## diffusion of the interstitial F along the (211) twin boundary in θ-CuAl2
DFT-r2SCAN results
remark: not checked against measurements
E_seg relative to the same defect in bulk CuAl2 (negative = bound): -0.47 eV